Crystal  Space group  Case  Functional  Remark  top zone-centre optical mode [1/cm]
CdHgZn2S4  P-42m  +3.6% shear strain between [110] and [001]  Stillinger-Weber (force field)  without LO-TO splitting  450
tetragonal MgRh2NiC  P4/mmm, tetragonal  -  HSE06 hybrid DFT  without LO-TO splitting  482
cubic Mo6GaSb  Pm-3, cubic  -  DFT (PBEsol)  without LO-TO splitting  254
tetragonal Ag2Ni3Zn  P4/mmm, tetragonal  -  PET-OMat-S (machine-learned potential)  without LO-TO splitting  242
rhombohedral VMoF6  R-3, rhombohedral  -  HISS  without LO-TO splitting  658
orthorhombic ordered In1.5Ga1.5AsBi2  Pmm2, orthorhombic  -  DFT (PBEsol)  without LO-TO splitting  208
trigonal CsInW2O8  P-3m1, trigonal  -  r2SCAN meta-GGA  without LO-TO splitting  1018
YSc2InN4  P4mm  -  DFT (PBEsol)  without LO-TO splitting  607